Computed values

DFT-PBEsol predicts that HfZrTiN3 [Cm] has a cell volume per atom of 10.8 Å3/atom.
OFR2 predicts that IrPb2 [#225] has a cell volume per atom of 23.9 Å3/atom.